Computed values

Eu₃Dy₂Si₃ [P4/mbm]; DFT (r2SCAN) (remark: 4f moments left out; the magnetic order is undecided); largest atomic magnetic moment 7.01 μ_B; magnetisation μ_0M 1.18 T; absolute value of the spin polarization at E_F 57 %; E(lowest non-FM order) − E(FM) 3 meV per magnetic atom
La₂Fe₃Sn₅ [P1̄]; DFT (r2SCAN); largest atomic magnetic moment 2.81 μ_B; magnetisation μ_0M 0.39 T; absolute value of the spin polarization at E_F 20 %